First-principles data

With PBEsol, we obtain for a neutral Rh vacancy (8-fold site) in Y3ZrRh4 (space group P4/mmm) (32-atom cell, from the pure elements) a defect formation energy of 1.60 eV.
With SevenNet-l3i5 (machine-learned potential), we obtain for a neutral Pd monovacancy (site 4 of 5) in ZrPd<sub>14</sub>Sn (space group P4/mmm) (32-atom supercell, referenced to the pure elements) a defect formation energy of 1.03 eV.
Calculations on a neutral N monovacancy (site 3 of 5) in Hf<sub>3</sub>Nb<sub>4</sub>C<sub>2</sub>N<sub>5</sub> (space group Cm) (42-atom supercell, referenced to the pure elements) with rev-vdW-DF2 (remark: doubtful: it includes the strain energy of another functional's geometry) yield a defect formation energy of 3.30 eV.
Calculations on a neutral Ag antisite on the Sb site in AgSbO<sub>3</sub> (space group C2/m) (30-atom supercell, referenced to the pure elements) with r²SCAN+D4 yield a defect formation energy of 6.54 eV.
Calculations on a neutral native Sn interstitial in ordered Sn<sub>0.6</sub>Ge<sub>0.4</sub>Se<sub>2</sub> (space group P-1) (30-atom supercell, referenced to the pure elements) with rVV10 yield a defect formation energy of -0.65 eV.
Calculations on the neutral H interstitial in MnBi<sub>2</sub>Se<sub>4</sub> (space group I4<sub>1</sub>/amd) (28-atom supercell, referenced to the pure elements) with LDA (remark: doubtful: it includes the strain energy of another functional's geometry) yield a defect formation energy of 0.48 eV.
With HSE06, we obtain for a neutral O vacancy in AmOCl (space group P4/nmm) (24-atom cell, from the pure elements) (remark: doubtful: it includes the strain energy of another functional's geometry) a defect formation energy of 5.25 eV.
With PET-OMat-S (machine-learned potential), we obtain for the neutral N interstitial in Ta<sub>3</sub>WS<sub>7</sub>Se (space group Cm) (36-atom supercell, referenced to the pure elements) (remark: doubtful: it includes the strain energy of another functional's geometry) a defect formation energy of 1.77 eV.
With PET-OMat-S (machine-learned potential), we obtain for a neutral Ba antisite on the Pb site in BaPbCl<sub>4</sub> (space group P4/mmm) (24-atom supercell, referenced to the pure elements) a defect formation energy of -4.22 eV.
With r²SCAN, we obtain for a neutral As monovacancy (site 1 of 3) in ordered In<sub>0.8</sub>Ga<sub>0.2</sub>As (space group I-4m2) (30-atom supercell, referenced to the pure elements) a defect formation energy of 2.98 eV.
Calculations on the neutral Li interstitial in SnSiO<sub>3</sub> (space group R-3) (30-atom supercell, referenced to the pure elements) with MACE-MPA-0 (machine-learned potential) yield a defect formation energy of -0.70 eV.
With r²SCAN, we obtain for a neutral Rh vacancy in Ca2RhGeSn (space group C2/m) (30-atom cell, from the pure elements) a defect formation energy of 2.16 eV.
With vdW-DF3-opt2, we obtain for a neutral B monovacancy (site 2 of 4) in B<sub>6</sub>N<sub>5</sub>P (space group Pmm2) (48-atom supercell, referenced to the pure elements) (remark: doubtful: it includes the strain energy of another functional's geometry) a defect formation energy of 5.09 eV.
With r²SCAN, we obtain for a neutral Pd vacancy in Pd3AuP8 (space group R-3) (24-atom cell, from the pure elements) a defect formation energy of 4.29 eV.
With r²SCAN+SOC, we obtain for a neutral Ag interstitial in Y4Ag (space group I4/m) (25-atom cell, Ag-rich) (remark: doubtful: it includes the strain energy of another functional's geometry) a defect formation energy of 0.65 eV.
With r²SCAN, we obtain for a neutral Pd antisite on the Au site (site 1 of 2) in La<sub>8</sub>Ir<sub>3</sub>PdAu<sub>4</sub> (space group R-3m) (32-atom supercell, referenced to the pure elements) a defect formation energy of 0.17 eV.
With r²SCAN, we obtain for a neutral Zn-on-Ca antisite (next to 6 Cu and 6 P) in Ca3Cu2Zn2P4 (space group P-3m1) (33-atom cell, from the pure elements) a defect formation energy of 3.54 eV.
Calculations on a neutral La antisite on the Ru site (next to 3 In and 6 La) in LaRuIn (space group P31m) (27-atom supercell, referenced to the pure elements) with r²SCAN+SOC yield a defect formation energy of 0.97 eV.
With PBEsol, we obtain for a neutral Ag monovacancy in Ti<sub>3</sub>AgAl<sub>4</sub> (space group P2/m) (32-atom supercell, referenced to the pure elements) a defect formation energy of 0.90 eV.
Calculations on a neutral Pd monovacancy in HfRhPdSn (space group F-43m) (32-atom supercell, referenced to the pure elements) with TM (remark: doubtful: it includes the strain energy of another functional's geometry) yield a defect formation energy of 1.12 eV.
Calculations on a neutral Sr vacancy (site 1 of 5) in Sr5Ca3Si4 (space group Pm) (24-atom cell, from the pure elements) with r²SCAN+D3(BJ)-ATM yield a defect formation energy of 3.19 eV.
Calculations on a neutral native Cl interstitial in Cs<sub>2</sub>SnCl<sub>4</sub>Br<sub>2</sub> (space group I4/mmm) (36-atom supercell, referenced to the pure elements) with HSE06 (remark: doubtful: it includes the strain energy of another functional's geometry) yield a defect formation energy of 1.53 eV.
With r²SCAN+SOC, we obtain for a neutral Rh monovacancy (site 1 of 4) in Ti<sub>2</sub>Rh<sub>9</sub>Cu (space group P4/mmm) (48-atom supercell, referenced to the pure elements) (remark: doubtful: it includes the strain energy of another functional's geometry) a defect formation energy of 2.02 eV.
With HSE06, we obtain for a neutral Ta antisite on the Nb site in Ta<sub>6</sub>Nb<sub>2</sub>CN<sub>3</sub> (space group P2/m) (24-atom supercell, referenced to the pure elements) (remark: doubtful: it includes the strain energy of another functional's geometry) a defect formation energy of -0.04 eV.